First-principles data

Crystal & System & Theory & Remark & Result \\
\hline
reduced-density amorphous InGaZnO$_{4}$ (ρ = 4.75 g cm⁻³) & O atom (neighbours In at 2.12 Å (which has 5 O), In at 2.19 Å (5 O), In at 2.38 Å (5 O)), defect-free, quenched sample 3, 1 eV broadening, energy scale calibrated to ZnO's measured peak & r²SCAN with a full core hole & such values missed their lab check; a learned potential made the glass & leading-edge position of the O K-edge XAS at σ$_{abs}$ = 0.25 Mb 530.76 eV; O K-edge absorption centroid position in the 528–548 eV window 537.61 eV; position of the 1st of 2 absorption peaks at the O K edge 532.6 eV; O K-edge absorption peak energy (2nd of 2 peaks) 537.1 eV \\
(101) surface of α-cristobalite SiO$_{2}$ with a single-silanol density of 4.9 nm⁻² & surface O atom (bonded to Si, and to Hf of the adsorbate; 0.3 Å below the adsorbate-free surface's top heavy atom) beside the adsorbed product of the step O-H* + Hf(MeCp)2Me(OMe) → O-Hf(MeCp)Me(OMe)* + MeCpH, coverage 0.61 per nm² & PBEsol ΔSCF on r²SCAN+rVV10 geometries & its lab check passed, but had no case like this; the product may have lower forms & oxygen 1s ionisation energy referred to the adsorbate-free surface's vacuum level after calibration against a single measured line 536.69 eV; O 1s binding energy shift relative to the substrate peak -1.25 eV \\